HSE06 predicts that Ge₃Si₇ (No. 160) ((0001)-plane biaxial strain: +1.5%) has a V/N of 21 A^3/atom.